First-principles data

| compound | symmetry | system | functional | result |
|---|---|---|---|---|
| ordered Ge0.375Si0.625 | Amm2 | - | GGA-PBEsol | density 3.548 g/cm³; mean distance to the nearest neighbour 2.373 Å; lattice constant a 3.901 Å; lattice constant b 7.797 Å; lattice constant c 11.03 Å; mean distance from the Ge site to its 4 nearest neighbours 2.407 Å |
| Na4Fe3ZnAs4 | Pmm2 | uniaxially strained by +1% along [100], zero transverse strain | GGA-PBE | mean distance to the nearest neighbour 2.635 Å; shortest distance from Fe to its first shell of neighbours 2.416 Å; longest distance from Fe to its first shell of neighbours 2.904 Å |